Simulation summary

As measured, Ni (Fm-3m) has a bulk modulus of 180 GPa (fcc).
Task: estimate the LDA result for Ni.
Answer: bulk modulus B0 257 GPa

Task: estimate the PBEsol result for HfZn2Ga (#123).
Answer: bulk modulus B0 119 GPa

Q: What does PET-OMat-S (machine-learned potential) give for Li2Al (#63)?
A: The bulk modulus B0 is 31 GPa.

Q: What does PET-OMat-S (machine-learned potential) give for CuAu-I ordered InGaAs2 (P-4m2)?
A: The bulk modulus B0 is 52 GPa.

Task: estimate the SevenNet-0 (machine-learned potential) result for SrCaCo2O4 (I4/mmm).
Answer: bulk modulus B0 92 GPa

Task: estimate the optB88-vdW result for Cs3Sr (#221).
Answer: bulk modulus B0 4 GPa

Task: estimate the PET-OMat-S (machine-learned potential) result for Pd2GeSi (#31).
Answer: bulk modulus B0 134 GPa

Q: What does PET-OMAD-S (machine-learned potential) give for Si3Sb4 (P63/m)?
A: The bulk modulus B0 is 36 GPa.

Q: What does PBEsol give for InBi (#194)?
A: The bulk modulus B0 is 48 GPa.

Q: What does MACE-MPA-0 (machine-learned potential) give for ZnGeCl6 (#148)?
A: The bulk modulus B0 is 20 GPa.

Task: estimate the PET-OMAD-S (machine-learned potential) result for In4AlSb2As3 (R3m).
Answer: bulk modulus B0 50 GPa

Q: What does PET-MAD-S 1.6+D3(BJ) (machine-learned potential) give for TaNbP2 (P1)?
A: The bulk modulus B0 is 173 GPa.

Task: estimate the PET-OMAD-S (machine-learned potential) result for Hf2Nb3N5 (#166).
Answer: bulk modulus B0 281 GPa

Task: estimate the PET-MAD-S 1.6 (machine-learned potential) result for Ge5HfN8 (I-4) (remark: doubtful: the cell is unstable against strain in DFT).
Answer: bulk modulus B0 187 GPa

Q: What does PBE give for DyPtBi (#216)?
A: The bulk modulus B0 is 75 GPa.

Task: estimate the EAM (force field) result for Au3Cu4 (#44) (remark: doubtful: it relaxed to a cell whose proportions differ from the given one's by over 8%).
Answer: bulk modulus B0 197 GPa